PBEsol on rescaled r2SCAN geometries gives O<sub>i</sub> diffusion in Ti<sub>2</sub>N (P4<sub>2</sub>/mnm, No. 136) (remark: not checked against measurements) an activation energy for migration along [001] neglecting zero-point energy of 0.56 eV and an E<sub>m</sub> along [001] (incl. r2SCAN ZPE) of 0.55 eV.

r2SCAN+rVV10 on rescaled r2SCAN geometries gives He<sub>i</sub> diffusion in TaN (P-6m2, No. 187) (remark: not checked against measurements) an activation energy for migration along [001] neglecting zero-point energy of 1.08 eV and an E<sub>m</sub> along [001] (incl. r2SCAN ZPE) of 1.01 eV.

DFT (r2SCAN) gives C<sub>i</sub> diffusion in CuAl<sub>2</sub> (I4/mcm, No. 140) (remark: not checked against measurements) an activation energy for migration along [001] neglecting zero-point energy of 0.87 eV and a [001] migration barrier ΔE<sub>mig</sub> including zero-point vibrational energy (ZPVE) of 0.84 eV.

DFT (r2SCAN) gives O<sub>i</sub> diffusion in TiSi<sub>2</sub> (Cmcm, No. 63) (remark: not checked against measurements; reaching this path from the most stable site may cost more) an activation energy for migration along [001] neglecting zero-point energy of 0.69 eV and a [001] migration barrier ΔE<sub>mig</sub> including zero-point vibrational energy (ZPVE) of 0.66 eV.